First-principles data

indium zinc oxide (amorphous, 1 In per 5 Zn), Zn atom (bonded to 4 O; 2.35 Å from the defect) at interstitial H (charge +1; as a hydroxyl; nearest metals Zn at 2.4 Å, Zn at 2.4 Å, Zn at 2.5 Å, In at 2.7 Å and Zn at 2.7 Å) | r2SCAN (remark: not checked against measurements; a learned potential made the glass; without the cell's charged background, about 0.2 eV higher per unit of positive charge; with the core hole its sign may differ) | initial-state Zn 1s binding-energy shift (relative to its element's mean in the defect-free film) 0.08 eV | initial-state Zn 1s binding-energy shift (relative to the same atom without the defect) 0.21 eV
gallium zinc oxide (amorphous, 1 Ga per 1 Zn), Zn atom (neighbours O at 1.97, 1.98 and 2.06 Å; H at 1.62 Å; nearest metal Ga at 3.02 Å; 1.62 Å from the defect) at interstitial H (charge -1; as H on metal; nearest metals Zn at 1.6 Å, Zn at 1.7 Å, Ga at 3.2 Å, Ga at 3.2 Å and Ga at 3.5 Å) | r2SCAN (remark: not checked against measurements; a learned potential made the glass; usually not the lowest form at this charge; includes a lasting rearrangement of the glass; without the cell's charged background, about 0.2 eV higher per unit of positive charge; with the core hole its sign may differ) | initial-state Zn 1s binding-energy shift (relative to its element's mean in the defect-free film) 0.36 eV | initial-state Zn 1s binding-energy shift (relative to the same atom without the defect) 0.34 eV
amorphous Ga-Zn oxide (Ga:Zn = 1:5), Zn atom (bonded to 3 O and 1 H; to 4 O without the defect; 1.67 Å from the defect) at interstitial H (charge -1; as H on metal; nearest metals Zn at 1.6 Å, Zn at 1.7 Å, Zn at 2.8 Å, Zn at 3.1 Å and Zn at 3.2 Å) | r2SCAN (remark: not checked against measurements; a learned potential made the glass; usually not the lowest form at this charge; includes a lasting rearrangement of the glass; without the cell's charged background, about 0.2 eV higher per unit of positive charge; with the core hole its sign may differ) | initial-state Zn 1s binding-energy shift (relative to its element's mean in the defect-free film) 0.46 eV | initial-state Zn 1s binding-energy shift (relative to the same atom without the defect) 0.31 eV
amorphous In-Ga-Zn-O (In:Ga:Zn = 2:1:3), Zn atom (bonded to 4 O; 2.66 Å from the defect) at interstitial H (charge +1; as a hydroxyl; nearest metals Ga at 2.4 Å, Zn at 2.6 Å, Zn at 2.7 Å, In at 2.7 Å and Ga at 3.0 Å) | r2SCAN (remark: not checked against measurements; a learned potential made the glass; without the cell's charged background, about 0.2 eV higher per unit of positive charge; with the core hole its sign may differ) | initial-state Zn 1s binding-energy shift (relative to its element's mean in the defect-free film) 0.26 eV | initial-state Zn 1s binding-energy shift (relative to the same atom without the defect) 0.21 eV
amorphous In-Zn oxide (In:Zn = 2:1), Zn atom (bonded to 5 O; to 4 O without the defect; 2.42 Å from the defect) at interstitial H (charge +1; as a hydroxyl; nearest metals Zn at 2.4 Å, In at 2.6 Å, In at 2.8 Å, In at 2.8 Å and In at 3.4 Å) | r2SCAN (remark: not checked against measurements; a learned potential made the glass; includes a lasting rearrangement of the glass; without the cell's charged background, about 0.2 eV higher per unit of positive charge; with the core hole its sign may differ) | initial-state Zn 1s binding-energy shift (relative to its element's mean in the defect-free film) -0.25 eV | initial-state Zn 1s binding-energy shift (relative to the same atom without the defect) -0.22 eV
amorphous In-Ga-Zn-O (In:Ga:Zn = 1:3:6), Zn atom (bonded to 4 O; 3.68 Å from the defect) at an O vacancy holding one H (charge -1; as H on metal; the missing O was bonded to 1 Ga and 3 Zn; nearest metals Zn at 1.5 Å, Ga at 1.7 Å, Zn at 2.0 Å, Zn at 2.3 Å and Ga at 3.5 Å) | r2SCAN (remark: not checked against measurements; a learned potential made the glass; metals trap two of the electrons, and in HSE06 such forms are almost never as stable as charge +1; without the cell's charged background, about 0.2 eV higher per unit of positive charge; with the core hole its sign may differ) | initial-state Zn 1s binding-energy shift (relative to its element's mean in the defect-free film) -0.09 eV | initial-state Zn 1s binding-energy shift (relative to the same atom without the defect) -0.10 eV
gallium zinc oxide (amorphous, 1 Ga per 2 Zn), Zn atom (bonded to 4 O; 3.58 Å from the defect) at an O vacancy (charge +2; the missing O was bonded to 2 Ga and 1 Zn; nearest metals Zn at 2.8 Å, Ga at 2.9 Å, Ga at 3.0 Å, Zn at 3.0 Å and Ga at 3.3 Å) | r2SCAN (remark: not checked against measurements; a learned potential made the glass; includes a lasting rearrangement of the glass; without the cell's charged background, about 0.2 eV higher per unit of positive charge; with the core hole its sign may differ) | initial-state Zn 1s binding-energy shift (relative to its element's mean in the defect-free film) 0.36 eV | initial-state Zn 1s binding-energy shift (relative to the same atom without the defect) -0.19 eV
amorphous-phase InGaZnO4, Zn atom (bonded to 4 O; 3.39 Å from the defect) at an O vacancy with one H 3.5 Å away (charge -1; as H on metal; the missing O was bonded to 3 In and 1 Zn; the metals nearest to the vacant site are Zn at 1.5 Å, Zn at 1.7 Å, Zn at 1.8 Å, Zn at 2.4 Å and Zn at 3.2 Å) | r2SCAN (remark: not checked against measurements; a learned potential made the glass; metals trap two of the electrons, and in HSE06 such forms are almost never as stable as charge +1; includes a lasting rearrangement of the glass; without the cell's charged background, about 0.2 eV higher per unit of positive charge; with the core hole its sign may differ) | initial-state Zn 1s binding-energy shift (relative to its element's mean in the defect-free film) -0.02 eV | initial-state Zn 1s binding-energy shift (relative to the same atom without the defect) 0.03 eV